Simulation summary

YbAgBi intermetallic (P6₃mc) was studied in r²SCAN (remark: doubtful: the average over energy may be far from the value at the Fermi level itself, and can even change the other way), where its DOS near EF (about ±0.4 eV) equals 2.694 states/eV per atom.
In at the Mg position (In_Mg) in MgZrCo₄ intermetallic (F4̄3m) (1 of 4 replaced) was studied in r²SCAN+rVV10, where its DOS near EF (about ±0.4 eV) equals 0.892 states/eV per atom, its spin polarisation in the vicinity of the Fermi level equals -48.60 % and its largest atomic spin magnetic moment equals 1.700 Bohr magnetons.
A neutral vacancy on the O sublattice (V_O) (site 4 of 4) in Sr₄RuFe₃O₁₂ (strontium ruthenium iron oxide) (P4/mmm) (supercell of 40 atoms) was studied in r²SCAN, where its DOS near EF (about ±0.4 eV) equals 0.229 states/eV per atom, its spin polarisation in the vicinity of the Fermi level equals -34.74 % and its largest atomic spin magnetic moment equals 3.680 Bohr magnetons.
Fe at the Ni position (Fe_Ni) in BaNi₂Ge (barium nickel germanide) (R3̄m) (1 of 16 replaced) was studied in r²SCAN+rVV10, where its DOS near EF (about ±0.4 eV) equals 0.646 states/eV per atom, its spin polarisation in the vicinity of the Fermi level equals -0.29 %, its net spin magnetisation per cell equals 2.757 Bohr magnetons and its largest atomic spin magnetic moment equals 2.777 Bohr magnetons.
Fe at the Ir position (Fe_Ir) in Sr₂CaIr intermetallic (Pnma) (1 of 8 replaced) was studied in HISS, where its DOS near EF (about ±0.4 eV) equals 0.487 states/eV per atom, its spin polarisation in the vicinity of the Fermi level equals -3.37 %, its net spin magnetisation per cell equals 2.465 Bohr magnetons and its largest atomic spin magnetic moment equals 3.066 Bohr magnetons.
A neutral He interstitial defect (Heᵢ) in Mn₃PtN (manganese platinum nitride) (P4̄m2) (supercell of 40 atoms) was studied in r²SCAN, where its DOS near EF (about ±0.4 eV) equals 0.409 states/eV per atom, its spin polarisation in the vicinity of the Fermi level equals -3.37 %, its net spin magnetisation per cell equals 1.208 Bohr magnetons and its largest atomic spin magnetic moment equals 3.472 Bohr magnetons.
Within HISS, a neutral vacancy on the vanadium sublattice (v_V) (site 4 of 7) in V₁₃Pd₃ intermetallic (Amm2) (supercell of 32 atoms) is found to have a DOS near EF (about ±0.4 eV) of 0.710 states/eV per atom.
Hg substituting for Zn in Ir3Zn2 (R-3m) (1 in 14) was studied in r²SCAN+SOC, where its DOS near EF (about ±0.4 eV) equals 0.623 states/eV per atom.
Within LAK, Mg₂Pd₂Pt₄B (magnesium palladium platinum boride) (I4/mmm) is found to have a DOS near EF (about ±0.4 eV) of 0.481 states/eV per atom.
Within LDA, NbW₂S₃Se₃ (P3m1) is found to have a DOS near EF (about ±0.4 eV) of 0.263 states/eV per atom.
Within r²SCAN+rVV10, TiMnCu₄Ga₂ intermetallic (P4/mmm) is found to have a DOS near EF (about ±0.4 eV) of 0.332 states/eV per atom, a spin polarisation in the vicinity of the Fermi level of 9.84 % and a largest atomic spin magnetic moment of 3.929 Bohr magnetons.
P at the Se position (P_Se) (next to 3 Pt) in Pt₃NiSe₈ (platinum nickel selenide) (R3̄m) (1 of 32 replaced) was studied in optB86b-vdW, where its DOS near EF (about ±0.4 eV) equals 0.294 states/eV per atom.
Within MVS, a neutral vacancy on the Pt sublattice (V_Pt) (5-fold site) in La₂Pt₃AuAl₄ intermetallic (P4̄m2) (supercell of 40 atoms) is found to have a DOS near EF (about ±0.4 eV) of 0.614 states/eV per atom.
YPt₂Cu intermetallic (P4/mmm) was studied in r²SCAN+SOC, where its DOS near EF (about ±0.4 eV) equals 0.166 states/eV per atom.
A neutral vacancy on the La sublattice (V_La) (14-fold site) in La₅Ag₂Zn intermetallic (I4/mcm) (supercell of 32 atoms) was studied in vdW-DF3-opt1, where its DOS near EF (about ±0.4 eV) equals 1.222 states/eV per atom.
Within HSE06, a neutral Sn interstitial in Ca3Sn (P63/mmc) (24-atom cell) is found to have a DOS near EF (about ±0.4 eV) of 0.231 states/eV per atom.